KYPt<sub>4</sub> (space group R-3m) | DFT (PBEsol) | magnetic moment per atom 0.0 Bohr magnetons per atom
(101)-oriented Ti<sub>3</sub>GeO<sub>8</sub> surface (space group C222) | DFT (r2SCAN) | surface formation energy 0.8 J m⁻²
Y<sub>2</sub>Te<sub>2</sub>O<sub>7</sub> (space group P2/c) | a fit to the RPA's screening (on r²SCAN's bands) | screening wavenumber 1.36 Å⁻¹
Li<sub>2</sub>MgSnSe<sub>4</sub> (space group Aem2) | r²SCAN+rVV10 | density 3.86 g/cm^3 | formation energy with respect to competing phases 11 meV atom⁻¹ | E<sub>coh</sub> per atom 3.50 eV/atom; vs lab value: Li2MgSnSe4 (orthorhombic): density 3.867 g/cm³ (calculated from X-ray cell)
ScIrTe<sub>4</sub> (space group P2/m) | r²SCAN+D4 | atomic volume 27 Å^3/atom
molybdic oxide (MoO<sub>3</sub>) (space group P2<sub>1</sub>2<sub>1</sub>2<sub>1</sub>) | r²SCAN+U | theoretical band gap 3.0 eV; vs lab value: MoO3 (Pnma): band gap 2.9 eV (direct)
ScRu2Sb (space group Fm-3m) | r²SCAN+rVV10 | atomic volume 16 Å^3/atom
MnFe<sub>5</sub>Al<sub>6</sub> (space group Cmmm) | DFT (r2SCAN) | average energy of a set of vacancies 1.66 eV
ScCu<sub>2</sub>Si<sub>2</sub> (space group I4/mmm) | DFT (LDA) | atomic volume 14 Å^3/atom
Ni<sub>3</sub>Zn (space group Pm-3m) | DFT (r2SCAN) | density 9.10 g/cm^3 | E<sub>coh</sub> per atom 3.96 eV/atom | DOS at E<sub>F</sub> 0.622 per eV per atom
Ti6Sn2O (space group P-3m1) | DFT (r2SCAN) | atomic volume 16 Å^3/atom
FeTiN2 (space group Fd-3m) | revTPSS | formation enthalpy -0.8 eV/atom